Computed values

Calculations on orthorhombic SrCO$_{3}$(101)/tetragonal ZrO$_{2}$(100), lattice match 2 with r2SCAN+rVV10 yield an interfacial work of separation of 1.09 J/m^2, a minimum interfacial distance of 2.23 Å and an interfacial dipole energy of -1.07 eV.
Calculations on Pd$_{3}$Ta in contact with a-ZrO$_{2}$ with DFT-r2SCAN (remark: a learned potential made the glass) yield an electrode work function (WF) after interface cleavage of 4.50 eV and a work of adhesion W$_{ad}$ for rigid separation of 1.74 J/m^2.
With HSE06 + SOC, we obtain for the junction between ZnCdSe (Zn content 31.25%) and MgSeTe (Te content 25%) (substrate: InP(001)) a CBO (second layer − the first layer) of 1.10 eV, a VBO (first layer − the second layer) of 0.180 eV, a calculated band gap E$_{g}$ of the first layer of 1.56 eV and a calculated band gap E$_{g}$ of the second layer of 2.84 eV.
Calculations on Ta2Nb10SnC4P7 (P-6m2) with DFT-r2SCAN yield a shear modulus μ of 122 GPa and an elastic modulus of 306 GPa.
Calculations on cubic Sc$_{6}$Mg$_{2}$O (Fm$\bar{3}$m) (partner: GaN(10-10)) with r2SCAN with HSE06's edges yield a Φ$_{Bn}$ on GaN(10$\bar{1}$0) (r2SCAN, HSE06 band edges) of 1.28 eV and a p-type Schottky barrier height on GaN(10$\bar{1}$0) (r2SCAN with HSE06 band edges) of 1.92 eV.
With r2SCAN+rVV10 with HSE06 band edges, we obtain for Fm-3m Cu(111) on C2/c Ta2O5(110) (remark: this method failed a lab check: a barrier's change between two metals on one substrate) an electron injection barrier of 1.52 eV and a hole injection barrier of 3.17 eV.
With r2SCAN+rVV10, we obtain for hexagonal ZnO(11$\bar{2}$0)/orthorhombic Bi$_{2}$Al$_{4}$O$_{9}$(100), lattice match 2 an interfacial work of separation of 0.828 J/m^2, a minimum interfacial distance of 1.88 Å and an interfacial dipole energy of 1.99 eV.
With r2SCAN+rVV10, we obtain for monolayer GaSe on NbSe2 a work of adhesion W$_{adh}$ for rigid separation of 0.254 J/m^2, a sheet-to-surface distance of 3.44 Å, a work function Φ of the contact of 5.79 eV and a vacuum level (VL) shift due to the added sheet of -0.344 eV.
Calculations on cubic KCl(100)/orthorhombic In$_{4}$Te$_{3}$(010) with r2SCAN+rVV10 yield an interfacial work of separation of 0.141 J/m^2, a minimum interfacial distance of 3.47 Å and an interfacial dipole energy of -0.707 eV.
With DFT-r2SCAN, we obtain for tetragonal Sr$_{2}$SiB$_{2}$O$_{7}$ (P$\bar{4}$2$_{1}$m) a net magnetization of 0.0 μ_B/atom.
With r2SCAN+rVV10, we obtain for tetragonal CuAlS$_{2}$(110)/monoclinic Cu$_{2}$SiS$_{3}$(010) an interfacial work of separation of 1.47 J/m^2, a minimum interfacial distance of 2.20 Å and an interfacial dipole energy of -0.403 eV.
Calculations on trigonal MgI$_{2}$(0001)/rhombohedral Sb$_{2}$Te$_{2}$Se(0001) with r2SCAN+rVV10 yield an interfacial work of separation of 0.233 J/m^2, a minimum interfacial distance of 4.20 Å and an interfacial dipole energy of -0.125 eV.
With r2SCAN+rVV10 with HSE06 band edges, we obtain for cubic CaF$_{2}$(110) on orthorhombic Ca$_{2}$SnO$_{4}$(101), lattice match 2 a VBO (film − the substrate) of -2.51 eV and a CBO (film − the substrate) of 2.51 eV.
Calculations on BiScHf2O8 (P2) with DFT-PBEsol yield a volume of 12 Å3/atom.
Calculations on a TiS$_{2}$ contact to 1L-SnS$_{2}$ with r2SCAN+rVV10 with HSE06 band edges (remark: this method failed a lab check: a barrier's change between two contacts, against spectra) yield an electron injection barrier of 0.846 eV and a hole injection barrier of 1.62 eV.
With r2SCAN+rVV10, we obtain for monoclinic HfTe$_{3}$(001)/rhombohedral LiPb(11$\bar{2}$0) an interfacial work of separation of 0.690 J/m^2, a minimum interfacial distance of 2.84 Å and a ΔΦ (film relative to the substrate) of 1.29 eV.
With r2SCAN+rVV10, we obtain for monoclinic B$_{4}$C (Cm) a D$_{calc}$ of 2.55 g/cc, an E$_{hull}$ (compound itself excluded from the hull) of -44 meV atom⁻¹ and an E$_{coh}$ of 6.69 eV atom⁻¹. In experiments on B4C (phase not stated), the density is 2.51 g/cm³ (ceramic, hot pressed, minor secondary phases, porosity below 0.1%). In experiments on B4C (rhombohedral, R-3m), the cohesive energy is 6.36 eV per atom (atomization energy from thermochemical data at 298 K).
Calculations on tetragonal HfPd$_{3}$In$_{2}$ (P4/mmm) with DFT-r2SCAN yield a net magnetization of 0.0 μ_B/atom.
Calculations on SiC(110) [F$\bar{4}$3m] on orthorhombic YF$_{3}$(010) with r2SCAN+rVV10 with HSE06 band edges yield a VBO (film − the substrate) of 5.35 eV and a CBO (film − the substrate) of -2.74 eV.
With r2SCAN+rVV10 with HSE06 band edges, we obtain for cubic PbF$_{2}$(110) covered by cubic Au(110) (remark: this method failed a lab check: a barrier's change between two metals on one substrate) an electron injection barrier of 2.15 eV and a hole injection barrier of 3.28 eV.
With r2SCAN+rVV10, we obtain for cubic RbBr(100)/rhombohedral Cs$_{2}$O(0001) an interfacial work of separation of 0.170 J/m^2, a minimum interfacial distance of 3.92 Å and an interfacial dipole energy of -0.0154 eV.
Calculations on the junction between InGaAs (In content 43.75%) and In$_{0.1875}$Al$_{0.8125}$As$_{0.75}$Sb$_{0.25}$ (substrate: In$_{0.875}$Al$_{0.125}$As(001)) with HSE06 + SOC yield a CBO (second layer − the first layer) of 0.931 eV, a VBO (first layer − the second layer) of 0.183 eV, a calculated band gap E$_{g}$ of the first layer of 0.304 eV and a calculated band gap E$_{g}$ of the second layer of 1.42 eV.
Calculations on monoclinic Ta$_{2}$Se$_{3}$(10$\bar{1}$)/cubic Li$_{2}$Te(111) with r2SCAN+rVV10 yield a minimum interfacial distance of 2.72 Å and an interfacial dipole energy of 0.363 eV.
Calculations on Y5C2Te3 (P-6m2) with r2SCAN+rVV10 (remark: the magnetic order is undecided) yield a net magnetization of 0.1 μ_B/atom.